Q: What does RPBE on rescaled rev-vdW-DF2 geometries give for atomic H on the Rh(211) stepped surface (1.4 H atoms/nm², most stable site) (remark: the same calculation in rev-vdW-DF2 missed its lab check on pure metals)?
A: The E_ads(H) vs. ½ H2(g) (exothermic if < 0) is -0.45 eV.

Task: estimate the r2SCAN+rVV10 result for AlMe2Cl adsorbed on bare diamond(100), with symmetric dimers (2×1) (coverage 0.99 per nm², intact) (remark: this method missed its lab check; partly dissociated, with a bond stretched by over 18%; at best metastable, as a reacted form is lower in r2SCAN+rVV10).
Answer: E_ads (vs. ½ [AlMe2Cl]2) -0.91 eV